DFT results

Hg-Cd-Zn compound HgCdZn (space group C2/c, #15)
functional: r2SCAN+rVV10
calculated density: 10.27 g cm⁻³
E_hull (compound itself excluded from the hull): 37 meV atom⁻¹
atomisation energy per atom: 1.22 eV atom⁻¹
electronic DOS g(EF): 0.30 per eV per atom

HgIn2Se2 (mercury indium selenide) (space group P-6m2, #187)
functional: r²SCAN
calculated density: 6.04 g cm⁻³
E_hull (compound itself excluded from the hull): 38 meV atom⁻¹
atomisation energy per atom: 2.57 eV atom⁻¹

Ti6ON (space group P-31c)
functional: r²SCAN
calculated density: 4.84 g cm⁻³
E_hull (compound itself excluded from the hull): 17 meV atom⁻¹
atomisation energy per atom: 5.77 eV atom⁻¹
electronic DOS g(EF): 0.48 per eV per atom

PtLa4CSe2 (space group R-3m, #166)
functional: r²SCAN
calculated density: 7.19 g cm⁻³
atomisation energy per atom: 5.73 eV atom⁻¹
electronic DOS g(EF): 0.24 per eV per atom

Ag-Hg-Zn compound Ag2HgZn2 (space group R-3m, #166)
functional: r2SCAN+rVV10
calculated density: 10.81 g cm⁻³
E_hull (compound itself excluded from the hull): 60 meV atom⁻¹
atomisation energy per atom: 2.07 eV atom⁻¹
electronic DOS g(EF): 0.25 per eV per atom

NbBiBaKO6 (space group F-43m, #216)
functional: r²SCAN
calculated density: 6.43 g cm⁻³
E_hull (compound itself excluded from the hull): 55 meV atom⁻¹
atomisation energy per atom: 5.21 eV atom⁻¹
electronic DOS g(EF): 0.19 per eV per atom

Zr8C2N3 (space group C2/m, #12)
functional: r²SCAN
calculated density: 6.64 g cm⁻³
E_hull (compound itself excluded from the hull): 97 meV atom⁻¹
atomisation energy per atom: 6.99 eV atom⁻¹
electronic DOS g(EF): 0.48 per eV per atom

Cs8Rb3O4 (cesium rubidium oxide) (space group P-3m1, #164)
functional: r2SCAN+rVV10
calculated density: 3.28 g cm⁻³
E_hull (compound itself excluded from the hull): 52 meV atom⁻¹
atomisation energy per atom: 2.24 eV atom⁻¹
electronic DOS g(EF): 0.20 per eV per atom

WSeS (space group P-6)
functional: r2SCAN+rVV10
calculated density: 8.09 g cm⁻³
E_hull (compound itself excluded from the hull): 27 meV atom⁻¹
atomisation energy per atom: 5.44 eV atom⁻¹

HfGeS4 (space group C2/m, #12)
functional: r²SCAN
calculated density: 4.29 g cm⁻³
E_hull (compound itself excluded from the hull): 81 meV atom⁻¹
atomisation energy per atom: 4.70 eV atom⁻¹

MnNiBiTlO6 (space group Pc, #7)
functional: r²SCAN
calculated density: 9.23 g cm⁻³
E_hull (compound itself excluded from the hull): 34 meV atom⁻¹
atomisation energy per atom: 4.28 eV atom⁻¹

Zn2AuAlSe4 (zinc gold aluminum selenide) (space group I-42m, #121)
functional: r²SCAN
calculated density: 5.94 g cm⁻³
E_hull (compound itself excluded from the hull): 61 meV atom⁻¹
atomisation energy per atom: 3.21 eV atom⁻¹

PtGeTe (space group Pca21, #29)
functional: r2SCAN+rVV10
calculated density: 10.59 g cm⁻³
E_hull (compound itself excluded from the hull): 10 meV atom⁻¹
atomisation energy per atom: 4.70 eV atom⁻¹

CaGd2ThAs4 (calcium gadolinium thorium arsenide) (space group Cmmm, #65)
functional: r2SCAN+rVV10
calculated density: 7.02 g cm⁻³
atomisation energy per atom: 5.34 eV atom⁻¹
electronic DOS g(EF): 0.012 per eV per atom

ScZrPd6 (space group P63/mmc)
functional: r²SCAN
calculated density: 10.14 g cm⁻³
E_hull (compound itself excluded from the hull): 21 meV atom⁻¹
atomisation energy per atom: 5.15 eV atom⁻¹
electronic DOS g(EF): 0.20 per eV per atom

YMgSi2O5N (space group C2)
functional: r²SCAN
calculated density: 4.03 g cm⁻³
E_hull (compound itself excluded from the hull): -9 meV atom⁻¹
atomisation energy per atom: 6.42 eV atom⁻¹

LaOI (space group Imm2)
functional: r2SCAN+rVV10
calculated density: 5.64 g cm⁻³
atomisation energy per atom: 5.86 eV atom⁻¹

Rb-Au-Sn compound Rb4Au7Sn2 (space group R-3m, #166)
functional: r²SCAN
calculated density: 8.23 g cm⁻³
E_hull (compound itself excluded from the hull): -24 meV atom⁻¹
atomisation energy per atom: 2.94 eV atom⁻¹
electronic DOS g(EF): 0.25 per eV per atom

SrZrN2 (space group R-3m)
functional: r²SCAN
calculated density: 5.89 g cm⁻³
E_hull (compound itself excluded from the hull): -85 meV atom⁻¹
atomisation energy per atom: 5.83 eV atom⁻¹

InSn3As (indium tin arsenide) (space group Cc, #9)
functional: r2SCAN+rVV10
calculated density: 5.61 g cm⁻³
E_hull (compound itself excluded from the hull): 97 meV atom⁻¹
atomisation energy per atom: 3.27 eV atom⁻¹
electronic DOS g(EF): 0.00 per eV per atom

Sc-Ti-Mo compound ScTi3Mo3 (space group R-3, #148)
functional: r²SCAN
calculated density: 6.75 g cm⁻³
E_hull (compound itself excluded from the hull): 104 meV atom⁻¹
atomisation energy per atom: 4.99 eV atom⁻¹
electronic DOS g(EF): 0.93 per eV per atom

Pb3GeTe3S (space group R3m, #160)
functional: r2SCAN+rVV10
calculated density: 7.16 g cm⁻³
E_hull (compound itself excluded from the hull): 73 meV atom⁻¹
atomisation energy per atom: 3.37 eV atom⁻¹

Pd2Rb4PoSe2S (space group Pmma, #51)
functional: vdW-DF3-opt2
calculated density: 5.29 g cm⁻³
E_hull (compound itself excluded from the hull): 19 meV atom⁻¹

TaK2SbO6 (space group Fm-3m, #225)
functional: r²SCAN
calculated density: 6.31 g cm⁻³
E_hull (compound itself excluded from the hull): 13 meV atom⁻¹
atomisation energy per atom: 5.27 eV atom⁻¹